the LaRhAsF (101) surface (P4/nmm) (film thickness 10.9 Å) was studied in r2SCAN+SOC, where its E_surf equals 1.09 J/m².

Within EAM (force field), the (100) surface of AgAl (C2/m) (4.1 Å film) is found to have an E_surf of 1.04 J/m².